DFT results

GGA-PBE predicts that a F substitutional on O (F_O) (site 1 of 2) in tetragonal TaRb3O8 in I-42m (1 in 16) has a net spin moment of the cell of 1 μB and a largest spin moment on one atom of 0.195 μB. r2SCAN+rVV10 gives a Bi substitutional on Se (Bi_Se) (site 1 of 3) in trigonal ZrHfSSe3 in P3m1 (1 in 12) (remark: doubtful) a net spin moment of the cell of 0.103 μB and a largest spin moment on one atom of 0.046 μB. GGA-PBEsol gives a Mn substitutional on Mg (Mn_Mg) (site 1 of 2) in monoclinic ordered Mg0.5Zn0.5O in Cm (1 in 9) a net spin moment of the cell of 5.001 μB and a largest spin moment on one atom of 4.310 μB. r2SCAN+rVV10 gives a Fe substitutional on Ga (Fe_Ga) in hexagonal GaTlSSe in P-6m2 (1 in 8) a net spin moment of the cell of 5 μB and a largest spin moment on one atom of 3.541 μB. DFT-LDA predicts that a F substitutional on O (F_O) (site 2 of 3) in orthorhombic CrLi3O4 in Pmn2_1 (6.25% F) (remark: doubtful) has a net spin moment of the cell of 5 μB. RPBE predicts that a neutral Mg-on-Ga antisite defect (Mg_Ga) in rhombohedral GaScMgO4 in R3m (28-atom cell) has a net spin moment of the cell of 1 μB and a largest spin moment on one atom of 0.164 μB. GGA-PBEsol gives a neutral B vacancy defect (Vac_B) in w-BN (36-atom cell) (remark: doubtful: the moment doesn't fit the electron count, so bands are partly filled on this k-mesh) a net spin moment of the cell of 1.683 μB and a largest spin moment on one atom of 0.406 μB. HSE predicts that a neutral Sn-on-Se antisite defect (Sn_Se) (site 5 of 6) in trigonal PtSnHfSe6 in P3m1 (36-atom cell) (remark: doubtful) has a net spin moment of the cell of 0.492 μB and a largest spin moment on one atom of 0.044 μB. GGA-PBE predicts that a N substitutional on O (N_O) (site 1 of 4) in trigonal ordered Cd0.25Zn0.75O in P3m1 (25% N) (remark: doubtful) has a net spin moment of the cell of 0.261 μB and a largest spin moment on one atom of 0.070 μB. vdW-DF-C09 gives a Cl substitutional on Se (Cl_Se) (next to 3 Hf) in trigonal SnHfSe4 in P-3m1 (1 in 16) (remark: doubtful) a net spin moment of the cell of 0.315 μB and a largest spin moment on one atom of 0.063 μB. GGA-PBEsol gives a Ti substitutional on Nb (Ti_Nb) (3-fold site) in rhombohedral Nb2LiNaO6 in R3 (1 in 8) a net spin moment of the cell of 1 μB and a largest spin moment on one atom of 0.147 μB. GGA-PBEsol gives a Pb substitutional on Al (Pb_Al) in tetragonal AlLaSrO4 in I4mm (1 in 5) a net spin moment of the cell of 1 μB and a largest spin moment on one atom of 0.172 μB. rev-vdW-DF2 predicts that S substituting for Br in Na4PBr in R-3m (1 in 4) (remark: doubtful: the moment doesn't fit the electron count, so bands are partly filled on this k-mesh) has a net spin moment of the cell of 0.779 μB and a largest spin moment on one atom of 0.086 μB. GGA-PBE predicts that an O substitutional on F (O_F) in orthorhombic PbF2 in Immm (under +1.6% of biaxial strain in the (110) plane, 12.5% O) has a net spin moment of the cell of 1 μB and a largest spin moment on one atom of 0.407 μB. r²SCAN gives a N substitutional on O (N_O) (site 3 of 4) in monoclinic NbTaY2O8 in P2 (6.25% N) a net spin moment of the cell of 1 μB. GGA-PBEsol gives a neutral B vacancy defect (Vac_B) (next to 5 B and 1 C) in rhombohedral B4C (30-atom cell) (remark: doubtful) a net spin moment of the cell of 0.366 μB and a largest spin moment on one atom of 0.045 μB. WC gives W substituting for Ta (site 2 of 2) in CaZrTa2O8 in C2 (1 in 4) a net spin moment of the cell of 1 μB and a largest spin moment on one atom of 0.673 μB. GGA-PBEsol gives a P substitutional on Se (P_Se) in a sheet of MoSe2 (4.17% P) (remark: doubtful: the moment doesn't fit the electron count, so bands are partly filled on this k-mesh) a net spin moment of the cell of 0.774 μB and a largest spin moment on one atom of 0.082 μB. GGA-PBEsol predicts that a Zr substitutional on Ta (Zr_Ta) in tetragonal NbTaK2O6 in P4/mmm (1 in 4) (remark: doubtful: the moment doesn't fit the electron count, so bands are partly filled on this k-mesh) has a net spin moment of the cell of 0.515 μB and a largest spin moment on one atom of 0.028 μB. LAK predicts that Zn substituting for B in cristobalite-type BPO4 in I-4 (20% Zn) has a net spin moment of the cell of 1 μB and a largest spin moment on one atom of 0.129 μB. GGA-PBE gives a neutral F interstitial in La2Ti2O7 in Cmc21 (44-atom cell) a net spin moment of the cell of 1 μB and a largest spin moment on one atom of 0.438 μB. r²SCAN predicts that a Sn substitutional on B (Sn_B) (3-fold site) in alpha-BiB3O6 (1 in 12) has a net spin moment of the cell of 1 μB. PBE+D3(BJ) predicts that Si substituting for Sb in CdSbS2Br in C2/m (16.7% Si) has a net spin moment of the cell of 1 μB and a largest spin moment on one atom of 0.520 μB. GGA-PBEsol predicts that a F substitutional on O (F_O) in CaC2-type BaO2 (25% F) has a net spin moment of the cell of 0.999 μB and a largest spin moment on one atom of 0.717 μB. PBEsol+D3 gives a neutral In vacancy defect (Vac_In) in rhombohedral AlInPAs in R3m (28-atom cell) (remark: doubtful: the moment doesn't fit the electron count, so bands are partly filled on this k-mesh) a net spin moment of the cell of 0.809 μB and a largest spin moment on one atom of 0.175 μB. GGA-PBE gives a W substitutional on vanadium (W_V) in rhombohedral VGaC2 in R3m (1 in 7) (remark: doubtful) a net spin moment of the cell of 0.317 μB and a largest spin moment on one atom of 0.046 μB. GGA-PBE predicts that a Co substitutional on Li (Co_Li) in rhombohedral AgLiCl2 in R-3m (1 in 7) has a net spin moment of the cell of 2.032 μB and a largest spin moment on one atom of 1.937 μB. GGA-PBE gives a Zn substitutional on Na (Zn_Na) in monoclinic FeNaO2 in C2/m (1 in 8) (remark: doubtful: the moment doesn't fit the electron count, so bands are partly filled on this k-mesh) a net spin moment of the cell of 0.689 μB and a largest spin moment on one atom of 3.798 μB. GGA-PBEsol gives a Sn substitutional on In (Sn_In) in monoclinic InScSi2O7 in C2 (1 in 4) a net spin moment of the cell of 1 μB and a largest spin moment on one atom of 0.165 μB. GGA-PBEsol gives Se substituting for Br in YBi2O4Br in P4/mmm (1 in 4) (remark: doubtful) a net spin moment of the cell of 0.228 μB and a largest spin moment on one atom of 0.073 μB. GGA-PBE gives a neutral N vacancy defect (Vac_N) (site 4 of 8) in monoclinic SnGe3Si2N8 in Pm (28-atom cell) (remark: doubtful) a net spin moment of the cell of 0.499 μB and a largest spin moment on one atom of 0.104 μB. GGA-PBE gives a neutral Zn vacancy defect (Vac_Zn) (site 2 of 4) in monoclinic Zn4S2SeTe in Pm (32-atom cell) (remark: doubtful) a net spin moment of the cell of 0.246 μB and a largest spin moment on one atom of 0.036 μB.